- Al3Nb (I4/mmm), nitrogen hopping between interstitial positions, at the highest-energy saddle point for 3D diffusion, N coordinated by 3 Al and 1 Nb: DFT (r2SCAN) lower vibrational energy ħω of N perpendicular to the migration path (host atoms fixed) 47 meV, upper local-mode energy ħω_⊥ of nitrogen transverse to the path (frozen host) 95 meV